| Compound | Space group | Theory | Remark | Density of electronic states g(E) within roughly 0.2 eV on either side of the Fermi level [states/eV per atom] |
|---|---|---|---|---|
| Zn₂CoCa₂ | Immm | PBEsol | doubtful: the average over energy may be far from the value at the Fermi level itself, and can even change the other way | 0.683 |